First-principles data

Zr<sub>4</sub>ZnGa<sub>10</sub>Al (space group P4mm), pair: Ga Zn by PET-MAD, in a cluster expansion on structures that the potential relaxed and DFT didn't → ordering energy from an MLIP-based cluster expansion -4 meV per atom
Fe<sub>5</sub>Co<sub>3</sub> (space group Im-3m) by PET-OMATPES, in a cluster expansion on structures that the potential relaxed and DFT didn't → ordering energy from an MLIP-based cluster expansion 66 meV per atom